Computed values

Within r²SCAN, N incorporated on the O sublattice adjacent to Si incorporated on the Y sublattice (N_{O}–Si_{Y}) in cubic Y2O3 [Ia-3] (charge +4, C1 symmetry, local vibrational mode: the highest of 6) (remark: its lab check passed, but had no case like this) is found to have a ²⁸Si→³⁰Si isotope shift of the harmonic frequency for the defect's Si atom of -3.0 cm^-1 and a Δω_harm (¹⁴N → ¹⁵N at the defect N) of -20.6 cm^-1.